According to HISS + one-dimensional multiphonon theory with HSE06 coupling, vanadium (V, which isn't a vacancy) on Hf's site in monoclinic HfO2 in P21/c (net spin 0 μB at charge +1 and 1 μB at charge 0) (remark: the host also self-traps holes; depends on where the coupling is taken; such values missed their lab check badly, and real capture can be far faster) has a direct multiphonon capture cross-section at 300 K (hole capture at charge 0) of 1e-15 cm².
At the r2SCAN + one-dimensional multiphonon theory with HSE06 coupling level, interstitial B in 4H-SiC in P63mc (net spin 0 μB at charge +3 and 1 μB at charge +2, in a metastable form at charge +3) (remark: other routes probably dominate; the repulsion is overstated; such values missed their lab check badly, and real capture can be far faster) shows a direct multiphonon capture cross-section at 300 K (hole capture at charge +2) of 5.6e-23 cm².
According to DD-r2SCAN + one-dimensional multiphonon theory with HSE06 coupling, Mn(Si) in zinc-blende SiGe (ordered-alloy cell, N↑ − N↓ equivalent to 4 μB with defect charge -1 and 5 μB with defect charge -2) (remark: other routes probably dominate; such values missed their lab check badly, and real capture can be far faster) has a direct multiphonon capture cross-section at 300 K (electron capture at charge -1) of 3.7e-21 cm².
At the r2SCAN + one-dimensional multiphonon theory with HSE06 coupling level, Pt(Si) in diamond cubic silicon (overall spin moment 1 μB when the defect charge is +1, 0 μB when it is 0) (remark: the spin is unsure; the carrier changes its orbital on the way; from an extrapolated curve; such values missed their lab check badly, and real capture can be far faster) shows a direct multiphonon capture cross-section at 300 K (hole capture at charge 0) of 6.5e-15 cm².
At the DD-r2SCAN + one-dimensional multiphonon theory with HSE06 coupling level, the (V(Ge) + H(i)) complex in germanium-I (overall spin moment 1 μB when the defect charge is -2, 0 μB when it is -3) (remark: less sure for a partly filled level; from an extrapolated curve; other routes probably dominate; such values missed their lab check badly, and real capture can be far faster) shows a direct multiphonon capture cross-section at 300 K (electron capture at charge -2) of 5.3e-17 cm².
At the r2SCAN + one-dimensional multiphonon theory with HSE06 coupling level, Os(Si) in β-silicon nitride in P63/m (μ_tot(q = -1) = 1 μB, μ_tot(q = -2) = 0 μB, q = -2 in a metastable atomic configuration) (remark: one charge is never the lowest (negative U); a lower electronic state was found; depends on where the coupling is taken; such values missed their lab check badly, and real capture can be far faster) shows a direct multiphonon capture cross-section at 300 K (electron capture at charge -1) of 9.6e-18 cm².
According to HISS + one-dimensional multiphonon theory with HSE06 coupling, W(Hf) in HZO in Pc (overall spin moment 0 μB when the defect charge is +2, 1 μB when it is +1) (remark: from an extrapolated curve; other routes probably dominate; such values missed their lab check badly, and real capture can be far faster) has a direct multiphonon capture cross-section at 300 K (electron capture at charge +2) of 1.7e-23 cm².
At the HSE06 + one-dimensional multiphonon theory level, Hf on C's site in C in Fd-3m (net spin 0 μB at charge 0 and 1 μB at charge -1) (remark: such values missed their lab check badly, and real capture can be far faster) shows a direct multiphonon capture cross-section at 300 K (electron capture at charge 0) of 2.7e-16 cm², a direct multiphonon capture cross-section at 150 K (electron capture at charge 0) of 3.1e-17 cm², a direct multiphonon capture cross-section at 450 K (electron capture at charge 0) of 4.3e-16 cm², a direct multiphonon capture coefficient at 300 K (electron capture at charge 0) of 4.5e-09 cm³/s and an activation energy of the capture cross-section near 300 K (electron capture at charge 0) of 0.05 eV.
At the r2SCAN + one-dimensional multiphonon theory with HSE06 coupling level, Te on O's site in α-quartz SiO2 in P3221 (net spin 1 μB at charge +1 and 0 μB at charge 0) (remark: other routes probably dominate; such values missed their lab check badly, and real capture can be far faster) shows a direct multiphonon capture cross-section at 300 K (hole capture at charge 0) of 4.2e-19 cm².
According to r2SCAN + one-dimensional multiphonon theory with HSE06 coupling, Ru(Al) in wurtzite aluminum nitride (overall spin moment 2 μB when the defect charge is -1, 3 μB when it is -2) (remark: the spin is unsure; a lower electronic state was found; the carrier changes its orbital on the way; other routes probably dominate; such values missed their lab check badly, and real capture can be far faster) has a direct multiphonon capture cross-section at 300 K (electron capture at charge -1) of 9.8e-21 cm².
According to HSE06 + one-dimensional multiphonon theory, Co on Ga's site in InGaZnO4 in P2/m (with its cations ordered, net spin 4 μB at charge 0 and 3 μB at charge -1) (remark: other routes probably dominate; such values missed their lab check badly, and real capture can be far faster) has a direct multiphonon capture cross-section at 300 K (electron capture at charge 0) of 2.5e-18 cm², a direct multiphonon capture cross-section at 150 K (electron capture at charge 0) of 4.1e-18 cm², a direct multiphonon capture cross-section at 450 K (electron capture at charge 0) of 1.8e-18 cm², a direct multiphonon capture coefficient at 300 K (electron capture at charge 0) of 5.9e-11 cm³/s, an activation energy of the capture cross-section near 300 K (electron capture at charge 0) of -0.02 eV and a direct multiphonon capture cross-section at 300 K (hole capture at charge -1) of 8.2e-18 cm².
According to HSE06 + one-dimensional multiphonon theory, Mn on Ga's site in wurtzite GaN in P63mc (net spin 3 μB at charge +1 and 4 μB at charge 0) (remark: from an extrapolated curve; such values missed their lab check badly, and real capture can be far faster) has a direct multiphonon capture cross-section at 300 K (hole capture at charge 0) of 1.4e-14 cm², a direct multiphonon capture cross-section at 150 K (hole capture at charge 0) of 1.7e-14 cm², a direct multiphonon capture cross-section at 450 K (hole capture at charge 0) of 1.3e-14 cm², a direct multiphonon capture coefficient at 300 K (hole capture at charge 0) of 1.4e-07 cm³/s and an activation energy of the capture cross-section near 300 K (hole capture at charge 0) of -0.01 eV.
According to HSE06 + one-dimensional multiphonon theory, Mo(Zr) in monoclinic zirconia (overall spin moment 1 μB when the defect charge is +1, 2 μB when it is 0) (remark: other routes probably dominate; such values missed their lab check badly, and real capture can be far faster) has a direct multiphonon capture cross-section at 300 K (electron capture at charge +1) of 9.9e-20 cm², a direct multiphonon capture cross-section at 150 K (electron capture at charge +1) of 4.7e-20 cm², a direct multiphonon capture cross-section at 450 K (electron capture at charge +1) of 3.6e-19 cm², a direct multiphonon capture coefficient at 300 K (electron capture at charge +1) of 6.6e-13 cm³/s and an activation energy of the capture cross-section near 300 K (electron capture at charge +1) of 0.06 eV.
At the HSE06 + one-dimensional multiphonon theory level, As(O) in monoclinic gallium oxide (O site with Ga coordination number 3 and average bond distance 1.91 Å, supercell moment 0 μB for charge +1, 1 μB for charge 0, metastable atomic arrangement for charge +1) (remark: a lower electronic state was found; one charge is never the lowest (negative U); one vibration describes it poorly; other routes probably dominate; such values missed their lab check badly, and real capture can be far faster) shows a direct multiphonon capture cross-section at 300 K (electron capture at charge +1) of 1.6e-18 cm², a direct multiphonon capture cross-section at 150 K (electron capture at charge +1) of 4.9e-19 cm², a direct multiphonon capture cross-section at 450 K (electron capture at charge +1) of 3e-18 cm², a direct multiphonon capture coefficient at 300 K (electron capture at charge +1) of 3.5e-11 cm³/s and an activation energy of the capture cross-section near 300 K (electron capture at charge +1) of 0.05 eV.
According to HISS + one-dimensional multiphonon theory with HSE06 coupling, Li(In) in cubic indium phosphide in F-43m (overall spin moment 1 μB when the defect charge is -1, 0 μB when it is -2) (remark: other routes probably dominate; such values missed their lab check badly, and real capture can be far faster) has a direct multiphonon capture cross-section at 300 K (electron capture at charge -1) of 6.4e-20 cm².
According to HISS + one-dimensional multiphonon theory with HSE06 coupling, W(Ga) in cubic gallium phosphide (overall spin moment 1 μB when the defect charge is 0, 0 μB when it is -1) (remark: other routes probably dominate; such values missed their lab check badly, and real capture can be far faster) has a direct multiphonon capture cross-section at 300 K (electron capture at charge 0) of 3.4e-24 cm².
At the HISS + one-dimensional multiphonon theory with HSE06 coupling level, the (V(O) + V(O)) complex in wurtzite zinc oxide (overall spin moment 0 μB when the defect charge is +2, 1 μB when it is +1) (remark: one charge is never the lowest (negative U); from an extrapolated curve; near or past the s-wave limit, so it only shows fast capture; such values missed their lab check badly, and real capture can be far faster) shows a direct multiphonon capture cross-section at 300 K (electron capture at charge +2) of 3e-12 cm².